[GGA-PBEsol] HfZrCoNi (space group Amm2): transverse elastic wave velocity in the polycrystal = 1.946 km/s, ΘD (elastic) = 261.6 K
[GGA-PBEsol] hexagonal InFeO3, at 6 GPa (remark: not the ground state; doubtful): lowest zone-center optical phonon frequency (negative if imaginary) = 82.61 cm^-1
[HSE] lithium tetrathioantimonate (space group P-43m), +1% biaxial strain in the (001) plane: theoretical band gap Eg = 2.27 eV
[GGA-PBEsol] CmNi2 (space group Fd-3m) (remark: not the ground state): incompressibility = 139 GPa
[r2SCAN+D3(BJ)] CuSiSO2 (space group Pmc21), at 2 GPa: theoretical band gap Eg = 0.00 eV
[r²SCAN] Pb2Ge3 (space group Imma): density of states N(E) averaged over approximately EF ± 0.2 eV = 0.167 states/eV per atom
[r²SCAN] ordered Sn0.25Ge0.625Si0.125 (space group R3m): lowest zone-center optical phonon frequency (negative if imaginary) = 35.56 cm^-1
[GGA-PBEsol] MgPt2Co (space group C2/m): density of states N(E) averaged over approximately EF ± 0.4 eV = 0.897 states/eV per atom, spin polarisation near the Fermi level = -51.98 %, highest Γ-point phonon frequency of the simulation cell = 369.6 cm^-1, highest spin moment of any atom = 1.811 μ_B